Simulation summary

formula & case & theory & remark & initial-state indium 1s core-electron binding energy minus its mean value in the film without defects [eV] & initial-state In 1s core-level binding energy shift relative to the same atom in the defect-free structure [eV] \\
\hline
amorphous InGaZnO4 & In atom (bonded to 6 O; 3.92 Å from the defect) at an O vacancy holding two H (charge +2; as one H on metal and a hydroxyl; the missing O was bonded to 2 Ga and 1 Zn; nearest metals Ga at 1.8 Å, Ga at 1.9 Å, Zn at 2.5 Å, Zn at 3.9 Å and Ga at 3.9 Å) & DFT (r2SCAN) & not checked against measurements; a learned potential made the glass; without the cell's charged background, about 0.2 eV higher per unit of positive charge; with the core hole its sign may differ & 0.47 & 0.16 \\